First-principles data

## La2OSe2 [Cmc21], (110) surface, 16.1 Å film
DFT-LDA results
electron affinity (EA): 3.8 eV

## Na4InBr5 [I4/m], (100) surface, 19.2 Å film
hybrid DFT (HSE06) results
electron affinity (EA): 1.7 eV

## lithium bromide, (11-20) film, about 8 Å thick, with F for the outermost Br
MS2 results
electron affinity (EA): 1.1 eV

## Cd3Hg2S3Se2(100) [C2, #5], 14.1 Å film
HSEsol results
electron affinity (EA): 4.9 eV

## Tl4InBr5(110) [I4/m, #87], 22.0 Å film
r2SCAN+SOC results
electron affinity (EA): 3.1 eV

## HfSTe [P3m1, #156], sheet, 1 layer
TM results
electron affinity (EA): 4.6 eV

## HfSn4SSe9, sheet
HISS results
remark: doubtful
electron affinity (EA): 5.5 eV

## RbScTe2(11-20) [R-3m, #166], 6.4 Å film
TASK results
electron affinity (EA): 2.5 eV

## Ag2CdSiS2Se2(110) [Fmm2, #42], 11.3 Å film
DFT (PBEsol) results
electron affinity (EA): 4.9 eV

## NH4At(110) [P-43m, #215], 15.4 Å film
SG4 results
electron affinity (EA): 2.5 eV

## Hg2ZnS3(010) [Cmc21, #36], 10.5 Å film
hybrid DFT (HSE06) results
electron affinity (EA): 4.4 eV

## Cs2KCrBr6 [Fm-3m], (110) surface, 7.9 Å film
hybrid DFT (HSE06) results
electron affinity (EA): 3.5 eV